MACE-MPA-0 (machine-learned potential) gives TiVMo6N8 [P-3m1] (remark: doubtful: the cell and its end members may not have kept one structure) an energy of mixing from TiMo3N4 and VMo3N4 in the P63/mmc structure of 8.952 meV/atom.